Calculated properties

CoPt$_4$Ni [P4/mmm] | EAM (force field) | elastic stiffness c44 93.17 GPa | Poisson's ratio ν$_H$ in the Hill approximation 0.372 | speed of sound (longitudinal, polycrystalline) 4.270 km/s | aggregate shear-wave velocity V$_S$ 1.928 km/s | θ$_D$ from the mean sound velocity 271.7 K
Ir3CuAl4 [P4/mmm], neutral Ir vacancy (site 2 of 2), 32-atom cell | SOGGA | DOS within ~0.4 eV of E$_F$ 0.236 states/eV per atom